Computed values

Task: estimate the MS2 result for LaInS2 (space group R-3m) (at 0.5 GPa).
Answer: electron effective mass 1.64 m_0

Q: What does B3LYP give for LaScAl2O6 (space group P4/mmm) (+1.5% shear strain between [100] and [001])?
A: The calculated direct band gap is 3.997 eV.

Q: What does LDA give for FeSi-type CoSi (under uniaxial strain of +2% in the [111] direction)?
A: The strain energy per atom is 4.144 meV/atom and the uniaxial tensile stress (negative in compression) is 6.471 GPa.

Q: What does B1WC give for RuAgF6 (space group P-31c) (at 10 GPa)?
A: The largest on-site spin moment is 2.106 μ_B.